r2SCAN gives tantalum diarsenide (C2/m) a reflectance R at λ = 589 nm of 47.08 %, a refractive index at 589 nm of 4.681, an extinction coefficient at 589 nm of 1.763, a refractive index at 193 nm of 1.794 and an extinction coefficient at 193 nm of 2.833.
r²SCAN+D4 predicts that Sb3Te4 (R-3m) (on the lattice of Sb3Se4) has a near-Fermi-level density of states (DOS, window half-width ≈ 0.2 eV) of 0.459 states/eV per atom.